DFT-r2SCAN run on Cu7CoW8O32 [P1] finished: mass density = 7.79 g/cm^3, decomposition energy (negative if stable) = 13 meV per atom, cohesive energy per atom = 5.70 eV per atom
r²SCAN+rVV10 run on ZrHf2O5S [P21/c, no. 14] finished: mass density = 8.46 g/cm^3, decomposition energy (negative if stable) = 32 meV per atom, cohesive energy per atom = 7.57 eV per atom
r²SCANh run on calcium zinc nickel oxide Ca7Zn8NiO16 [Pmn21, no. 31], without spin polarization finished: mass density = 4.96 g/cm^3
DFT-r2SCAN run on Ho2Pt [Pnma] finished: mass density = 11.98 g/cm^3, decomposition energy (negative if stable) = -27 meV per atom, total DOS at the Fermi energy = 0.86 per eV per atom
r²SCAN+rVV10 run on MgSb2O6 [P42/mnm] finished: mass density = 6.03 g/cm^3, decomposition energy (negative if stable) = -138 meV per atom, cohesive energy per atom = 4.75 eV per atom [experiment: density = 5.7 g/cm³ (bystromite, natural mineral)]
r²SCAN+U run on Ba7NiFe8As16O44 [Pm] finished: mass density = 4.58 g/cm^3
DFT-PBEsol run on Zn8B12O25 [P-43m, no. 215] finished: mass density = 4.29 g/cm^3, decomposition energy (negative if stable) = 19 meV per atom
r²SCAN+rVV10 run on orthorhombic MoO3 finished: mass density = 4.83 g/cm^3, decomposition energy (negative if stable) = 24 meV per atom, cohesive energy per atom = 5.71 eV per atom [experiment: density = 4.7 g/cm³ (298 K), cohesive energy = 2136 kJ/mol, or 5.535 eV per atom (orthorhombic, atomization energy at 0 K)]
DFT-r2SCAN run on CuTl2AsO4 [P21, no. 4] finished: mass density = 7.18 g/cm^3, decomposition energy (negative if stable) = 29 meV per atom, cohesive energy per atom = 3.85 eV per atom
DFT-PBEsol run on scandium zirconium titanium nitride Sc3ZrTiN5 [I4mm, no. 107] finished: mass density = 5.26 g/cm^3, decomposition energy (negative if stable) = 29 meV per atom, total DOS at the Fermi energy = 0.21 per eV per atom
DFT-r2SCAN run on potassium scandium zirconium oxide KSc9Zr4O2 [P-6m2, no. 187] finished: mass density = 3.97 g/cm^3, decomposition energy (negative if stable) = 167 meV per atom, cohesive energy per atom = 4.74 eV per atom, total DOS at the Fermi energy = 0.74 per eV per atom
DFT-r2SCAN run on manganese aluminum boride Mn5AlB6 [Pmmm, no. 47] finished: mass density = 5.79 g/cm^3, decomposition energy (negative if stable) = 33 meV per atom, total DOS at the Fermi energy = 0.37 per eV per atom